Simulation summary

Ta2C (space group P-3m1), interstitial Pt by r²SCAN (remark: not checked against measurements) -> solution energy of Pt relative to bulk Pt 5.36 eV
theta-Al2O3 (space group C2/m), vacancy of Al next to interstitial H, charge -1, Cs symmetry, atom: the defect's H, with 1 O as neighbours by r²SCAN -> H...O separation to the closest acceptor toward which the O-H bond is directed 2.13 angstrom, O···O distance to the nearest acceptor that the O–H bond points toward 2.93 angstrom, O–H···O bond angle for the closest acceptor that O–H points towards 138 degrees
Ni interstitial in a-SnO₂, charge state +3, averaged over cells by HSE06 on r²SCAN geometries (remark: not checked against measurements; a learned potential made the glass; a saddle is unconfirmed; a lower path may be missing) -> overall barrier to travel 10 Å from the most stable position 3.09 eV
decomposition of Co(CH₂CHCH₂)(CO)₃* to Co(CH₂CHCH)(CO)₃* + H* over Co/Si-terminated CoSi(100) in the presence of coadsorbed CH₂CHCH₂ (2.6 nm⁻²), lateral cell area: 1.56 nm² by r²SCAN+rVV10//rev-vdW-DF2 (remark: the same calculation in rev-vdW-DF2 missed its lab check on clean surfaces' barriers; any barrier to entering the layer is left out; the slab's lower magnetic state isn't used) -> transition-state energy relative to the gas-phase reactant -1.20 eV
cleavage of the Ge-H bond of GeH₂(SiH₃)-H (a cluster model of SiGe) by F⁻ with NH₄⁺ in aqueous solution, adduct-free direct pathway, 1 M etchant as a preformed complex, 3 added explicit waters by r²SCAN-D4/SMD//B3LYP-D4 (remark: this method missed its lab check; the change with temperature is unreliable; ωB97M-V's barriers for Ge and SiGe are far above those from measured etch rates) -> lg(k/s⁻¹) per bond from Eyring theory at 80 °C and c(preassociated etchant) = 1 mol/L -7.5
non-crystalline In–Ga–Zn oxide with [In]:[Ga]:[Zn] = 3:2:1, Ga atom (bonded to 5 O; 3.72 Å from the defect) at interstitial H (charge +1; as a hydroxyl; nearest metals Ga at 2.5 Å, In at 2.6 Å, In at 2.8 Å, In at 3.1 Å and In at 3.3 Å) by r²SCAN (remark: such values missed their lab check; a learned potential made the glass) -> ⁷¹Ga quadrupolar coupling constant C_Q 18.2 MHz, quadrupolar asymmetry 0.81
Co(0001) (clean surface), ordered monolayer of the carboxylic acid C12H22O2 (R-COOH → RCOO* + ½ H2, R = undec-10-enyl), areal density 5.44 nm⁻², 2-molecule supercell by rev-vdW-DF2 (remark: this kind of calculation missed its lab check; such tilts were far too large) -> mean tilt angle θ of the tails relative to the surface normal 21 degrees
α-quartz germanium oxide, (v_Ge + Hf_Ge) complex, charge -1, spin 1/2, about C1 symmetry, nucleus: Ge with 4 O at 1.73 to 1.85 Å, 2.73 Å from the atom with the most spin by r²SCAN on HSE06 geometries (remark: the isotropic part lacks core polarization) -> isotropic hyperfine coupling A_iso of the ⁷³Ge nucleus 13.2 MHz, uniaxial part (A∥ − A_iso)/2 of the Ge-73 hyperfine tensor 0.33 MHz
MgZn7Se8 (space group F-43m), P on Se's site, an ordered alloy, on the 16e site with 3 Zn + 1 Mg neighbours at a mean 2.47 Å by HSE (remark: a lower state may be missing; not checked against measurements) -> zero-phonon transition energy for electron capture by the q = 0 defect 1.81 eV, reorganisation energy λ for electron capture by a centre of charge 0 0.43 eV, mean phonon energy of the q → q − 1 electron-capture transition with q = 0 33 meV, Huang–Rhys factor S (lower bound, electron capture, q = 0) 13.0, classical CC-diagram barrier to nonradiative electron trapping by a defect of charge 0 1.12 eV, luminescence peak if a centre of charge 0 captures an electron radiatively 1.38 eV
a free-standing (011) film of 8 cation layers cut from polar orthorhombic (Pca21) ZrO2, polar axis c, at -1.5% biaxial strain, with 1 × (OH⁻ added on the positive face and H⁺ added on the negative face) per 37 Å² cell by one-shot HSE06 on r²SCAN+rVV10 orbitals and geometries (remark: not checked against measurements; the bare film is only metastable) -> total-energy change per pair of compensating surface charges, relative to the bare film, with H₂O consumed (negative if favored) -3.166 eV
(101) surface of α-cristobalite SiO₂ with 4.9 Q³ silanols/nm², band of the rock of CH3 bonded to Si (mixed with the antisymmetric Si-C stretch of CH3 bonded to Si; motion of the slab's own bonds; the 3rd highest in wavenumber of 3 such; 2 modes per cell) at the reacting site before the step O-SiMe3* + SiH(NMe2)3 → O-SiH(NMe2)2* + SiMe3(NMe2) (earlier: SiMe3(NMe2) binds at O-H and loses NMe2 as HNMe2), A_cell = 1.6 nm² by r²SCAN+rVV10 (remark: less sure, as it couples to atoms that were held) -> fraction of the band's vibrational character from the assigned motion 51 %
SiH₂CH₃ on the Si-terminated tetragonal WSi₂(112) surface at an initial O coverage of 12.9 atoms/nm², lateral cell area: 1.24 nm² by r²SCAN+rVV10//rev-vdW-DF2 (remark: the same calculation in rev-vdW-DF2 missed its lab check on clean surfaces; the surface itself rearranges; may include a further rebuilding of the surface) -> formation energy taking CH₄(g), SiH₄(g) and H₂(g) as reference states -0.02 eV